According to r2SCAN+SOC, the tetragonal SrMgLaIn(110) surface in P4mm, #99 (13.9 Å thick film) has a theoretical band gap of 0.0 eV. At the r2SCAN level, the trigonal Ag<sub>2</sub>AuIn(11-20) surface in P3m1, #156 (9.0 Å thick film) shows a theoretical band gap of 0.0 eV. According to HSE06, tetragonal MgTi<sub>2</sub>Pt<sub>2</sub> in P4/mbm, #127 has a theoretical band gap of 0.0 eV. At the PBEsol level, orthorhombic Sc<sub>2</sub>TaNbO<sub>8</sub> in Immm, #71 shows a theoretical band gap of 2.2 eV. At the r2SCAN+D3(BJ)-ATM level, the trigonal In<sub>4</sub>N<sub>3</sub>As(11-20) surface in P3m1, #156 (7.3 Å thick film) shows a theoretical band gap of 0.3 eV. At the LDA level, the orthorhombic TlFeBr<sub>3</sub>(001) surface in Pnma, #62 (15.1 Å thick film) shows a theoretical band gap of 0.0 eV. At the r2SCAN level, the hexagonal SrTiSn<sub>3</sub>(11-20) surface in P6<sub>3</sub>/mmc, #194 (13.8 Å thick film) shows a theoretical band gap of 0.0 eV. At the HSE06 level, V2Ni10AsP in I4/mmm shows a theoretical band gap of 0.0 eV.